Crystal	Symmetry	System	Functional	Density of states within about 0.4 eV of the Fermi level [states/eV per atom]
Mg3Ag4Al	R-3m	neutral Ag vacancy (14-fold site), 32-atom cell	r²SCAN+D3(BJ)-ATM	0.270